r2SCAN with half a core hole predicts that an O atom (of a hydroxyl; neighbours Ga at 1.98 Å (which has 5 O), In at 2.20 Å (6 O), Zn at 2.30 Å (5 O); H at 0.969 Å; 0.97 Å from the defect) at interstitial H (charge +1; as a hydroxyl; nearest metals Zn at 2.5 Å, Ga at 2.5 Å, In at 2.6 Å, Zn at 2.6 Å and In at 2.9 Å) in amorphous InGaZnO$_4$ (1 eV broadening, energy scale calibrated to ZnO's measured peak) (remark: such values missed their lab check; a learned potential made the glass; includes a lasting rearrangement of the glass) has a photon energy at which the O K-edge absorption cross section first reaches 0.25 Mb of 533.84 eV, an absorption-weighted mean photon energy ⟨E⟩ at the O K edge from 528 to 548 eV of 540.09 eV, an O K-edge XANES peak energy (peak 1 of 2) of 536.5 eV and a position of the 2nd of 2 oxygen K-edge absorption peaks of 539.6 eV.